Task: estimate the RPBE//rev-vdW-DF2 result for the elementary step CHNH2* → NH2* + CH* on TiN(100) with mixed N/Ti termination (remark: not checked against measurements).
Answer: surface reaction energy ΔE, each adsorbate in its own cell 0.14 eV

Q: What does ωB97X-D3(BJ) give for gaseous ZrF4(NH3) (name: amminetetrafluorozirconium)?
A: The ZPE is 1.270 eV.

Task: estimate the scalar-relativistic r2SCAN result for an isolated pair of neutral Si and Cl atoms (lowest electronic state found, relative to the separate atoms) (remark: not checked against measurements).
Answer: pair potential V(r) at r = 0.125 Å 11897.9 eV, pair potential V(r) at r = 0.15 Å 8694.5 eV, pair potential V(r) at r = 0.2 Å 5032.4 eV, pair potential V(r) at r = 0.25 Å 3163.3 eV, pair potential V(r) at r = 0.3 Å 2139.6 eV and pair potential V(r) at r = 0.35 Å 1545.0 eV

Task: estimate the HSE06-D3(BJ)//r2SCAN+rVV10 result for the reaction Ru(PhEt)(Et-chd) → C16H21Ru* + H* (by C-H scission; Ru(PhEt)(Et-chd) = (1-ethyl-1,4-cyclohexadiene)(ethylbenzene)ruthenium) on model native oxide of Cu: Cu2O(100), bridging OH coverage 5.6 per nm² (cell footprint 1.43 nm²) (remark: not checked against measurements).
Answer: adsorbed-product state energy with respect to the isolated reactants 0.16 eV

Q: What does harmonic transition-state theory on optB88-vdW//rev-vdW-DF2 give for the step in which adsorbed CH3C(O)O and adsorbed O react to give adsorbed CH2C(O)O and adsorbed OH on Mo(110) (remark: the same calculation in rev-vdW-DF2 missed its lab check on barriers)?
A: The log10 of the forward reaction rate per site in s⁻¹ at unit coverages and 200 °C is -1.3, the log10 of the forward reaction rate per site in s⁻¹ at unit coverages and 300 °C is 1.1, the log10 of the forward reaction rate per site in s⁻¹ at unit coverages and 400 °C is 2.8 and the log10 of the site-normalized backward rate constant in s⁻¹ at unit coverages, 300 °C is 9.2.

Task: estimate the PBE0-D3(BJ) on r2SCAN+rVV10 geometries result for the reaction Si-N + HF → Si-F + H-N of one molecule with one Si-N bond in amorphous SiBCN with 8% H (modelled as Si28B24N54C8H10) (mean over 2 typical bonds) (remark: barely checked against measurements; the glass is a bond-switching model; this glass's gap and easiest reactions may be those of defects; probably about 0.2 eV too low, to judge by coupled cluster on molecules; many such bonds gave no path; the molecule may have easier ways to react; at some sites the attacked bond doesn't fully break).
Answer: TS energy (relative to the isolated molecule and bare glass) 0.93 eV and activation barrier ΔE‡ referenced to the molecule's most stable precursor state at the bond 1.04 eV

Task: estimate the r2SCAN+rVV10 on rescaled rev-vdW-DF2 geometries result for substitutional O at a top-layer Al site of the Al-terminated γ-TiAl(110) surface (hkl relative to the 4-atom cell axes, relaxed O position is off-site) (remark: the same calculation in rev-vdW-DF2 missed its lab check on pure metals; the slab may have a lower magnetic state).
Answer: reaction energy for substituting O for Al, consuming H2O(g) and releasing H2(g) and Al(s) -0.41 eV and energy change on moving the impurity to this site from an equivalent site 5.5 Å below the surface -0.88 eV

Q: What does ωB97X-D3(BJ) give for the transition state of the gas-phase oxidative addition Ir(Me-amd)(CO) + NH3 → IrH(Me-amd)(NH2)(CO) (singlet path; Me-amd: N,N'-dimethylacetamidinate)?
A: The magnitude of the imaginary vibrational frequency is 1030 cm^-1 and the Hirshfeld charge of the first reactant fragment is 0.03 e.